α-cristobalite SiO<sub>2</sub>(101) slab terminated by single silanols at a coverage of 4.9 nm⁻², reaction Ru(tmm)(CO)3 → Ru(tmm)(CO)2* + CO (Ru(tmm)(CO)3 = tricarbonyl(trimethylenemethane)ruthenium) at a full inhibitor layer of (dimethylamino)trimethylsilane (bound by SiMe3(NMe2) + H* → SiC3H9* + C2H7N; 2.5 per nm²), less one molecule per cell,, 1.63 nm² supercell, gas pressure 10 Pa by transition-state theory on optB88-vdW//r2SCAN+rVV10 (remark: not checked against measurements; with estimated vibrations) → log10 of the net rate per site in s⁻¹ at 150 °C, for this reaction in the absence of competing ones -10.9, log10 of the net rate per site in s⁻¹ at 250 °C, for this reaction in the absence of competing ones -8.8, log10 of the net rate per site in s⁻¹ at 350 °C, for this reaction in the absence of competing ones -7.4
clean tungsten (110) surface, reaction CH3SO3* → CH3* + SO2* + O* at a full inhibitor layer of methanesulfonic acid (bound by MeSO3H → CH3SO3* + ½ H2; 6.1 per nm²), slab cell with a surface area of 1.48 nm² by transition-state theory on r2SCAN+rVV10 (remark: this method missed its lab check on layers' densities and losses; faster ways of decomposing weren't searched; other bonds change too; the product can fall back, so it assumes a further step that takes 1 s; the products may lie far above their lowest places; with estimated vibrations) → log10 of the net rate per site in s⁻¹ at 150 °C, for this reaction in the absence of competing ones -11.1, log10 of the net rate per site in s⁻¹ at 250 °C, for this reaction in the absence of competing ones -8.9, log10 of the net rate per site in s⁻¹ at 350 °C, for this reaction in the absence of competing ones -7.4, log10 of the net rate per site in s⁻¹ at 450 °C, for this reaction in the absence of competing ones -6.3
amorphous HfO2 with 6.7 OH per nm², reaction O-H* + HfCl4 → O-HfCl3* + HCl at a full inhibitor layer of aniline (bound by aniline + OH* → C6H6N* + H2O; 4.2 per nm²), less one molecule per cell,, 1.19 nm² cell, gas at 10 Pa by transition-state theory on rev-vdW-DF2//r2SCAN+rVV10 (remark: not checked against measurements; from a constrained structure, not a true saddle; one patch of a glass that a learned potential made; the top may be a constrained point on the way into the layer; with estimated vibrations) → log10 of the net rate per site in s⁻¹ at 150 °C, for this reaction in the absence of competing ones 1.5, log10 of the net rate per site in s⁻¹ at 250 °C, for this reaction in the absence of competing ones 1.0, log10 of the net rate per site in s⁻¹ at 350 °C, for this reaction in the absence of competing ones 0.7
bare Ru(0001), reaction C5H9O2* + H2O → tBuCOOH + OH* at a full inhibitor layer of pivalic acid (bound by tBuCOOH → C5H9O2* + ½ H2; 3.8 per nm²), 1.57 nm² cell, gas at 10 Pa by transition-state theory on r2SCAN+rVV10 (remark: this method missed its lab check on layers' densities and losses; the loss may only thin the layer; with estimated vibrations) → log10 of the net rate per site in s⁻¹ at 150 °C, for this reaction in the absence of competing ones -5.7, log10 of the net rate per site in s⁻¹ at 250 °C, for this reaction in the absence of competing ones -3.0, log10 of the net rate per site in s⁻¹ at 350 °C, for this reaction in the absence of competing ones -1.4, log10 of the net rate per site in s⁻¹ at 450 °C, for this reaction in the absence of competing ones -0.3
bare Cu(111), reaction [C4H9S]* + HfCp(OMe)3 → OMe* + [C4H9S]Hf(C5H5)(OMe)2 (HfCp(OMe)3 = (cyclopentadienyl)trimethoxohafnium) at a full inhibitor layer of butanethiol (bound by BuSH → C4H9S* + ½ H2; 6.1 per nm²), less one molecule per cell,, 1.48 nm² cell, gas at 10 Pa by transition-state theory on optB88-vdW//r2SCAN+rVV10 (remark: not checked against measurements; from a constrained structure, not a true saddle; with estimated vibrations) → log10 of the net rate per site in s⁻¹ at 150 °C, for this reaction in the absence of competing ones -32.8, log10 of the net rate per site in s⁻¹ at 250 °C, for this reaction in the absence of competing ones -27.3, log10 of the net rate per site in s⁻¹ at 350 °C, for this reaction in the absence of competing ones -23.5
clean TiN(100) surface, reaction SiH3(NSi2H6) → SiH2(NSi2H6)* + H* at a full inhibitor layer of butanethiol (bound by BuSH → C4H9S* + ½ H2; 5.6 per nm²), less one molecule per cell,, 1.78 nm² supercell, gas pressure 10 Pa by transition-state theory on optB88-vdW//r2SCAN+rVV10 (remark: not checked against measurements; assumes that the H is carried off; its electronic state is in doubt; the reference layer relaxed to a lower form; with estimated vibrations) → log10 of the net rate per site in s⁻¹ at 150 °C, for this reaction in the absence of competing ones -16.5, log10 of the net rate per site in s⁻¹ at 250 °C, for this reaction in the absence of competing ones -14.1, log10 of the net rate per site in s⁻¹ at 350 °C, for this reaction in the absence of competing ones -12.3
amorphous Si3N4 with 4.3 NH2 and 4.3 NH per nm², reaction Mo(CO)6 → Mo(CO)5* + CO at a full inhibitor layer of octylphosphonic acid (bound by OctPO3H2 + NH2* → PC8H18O3* + NH3; 4.3 per nm²), less one molecule per cell,, 1.16 nm² cell, gas at 10 Pa by transition-state theory on rev-vdW-DF2//r2SCAN+rVV10 (remark: not checked against measurements; a structure isn't fully relaxed; from a constrained structure, not a true saddle; its edge-sharing tetrahedra may be unusually reactive; one patch of a glass that a learned potential made; the final products' energy is unknown; the reference layer relaxed to a lower form; the slab has a lower form; with estimated vibrations) → log10 of the net rate per site in s⁻¹ at 150 °C, for this reaction in the absence of competing ones -67.3, log10 of the net rate per site in s⁻¹ at 250 °C, for this reaction in the absence of competing ones -54.5, log10 of the net rate per site in s⁻¹ at 350 °C, for this reaction in the absence of competing ones -45.8
OH-covered wurtzite CoO(0001) (5.7 bridging OH/nm²) as a model for the native oxide on Co, reaction C4H9S* + H2 → BuSH + H* at a full inhibitor layer of butanethiol (bound by BuSH + OH* → C4H9S* + H2O; 5.7 per nm²), 1.40 nm² supercell, gas pressure 10 Pa by transition-state theory on rev-vdW-DF2//r2SCAN+rVV10 (remark: r2SCAN+rVV10 missed its lab check on layers' densities and losses; a higher saddle may lie on the way; an unconfirmed saddle; the reference surface relaxed to a lower form; the surface rearranged as it relaxed; this method nearly closes the oxide's gap) → log10 of the net rate per site in s⁻¹ at 150 °C, for this reaction in the absence of competing ones -10.3, log10 of the net rate per site in s⁻¹ at 250 °C, for this reaction in the absence of competing ones -7.9, log10 of the net rate per site in s⁻¹ at 350 °C, for this reaction in the absence of competing ones -6.2, log10 of the net rate per site in s⁻¹ at 450 °C, for this reaction in the absence of competing ones -5.0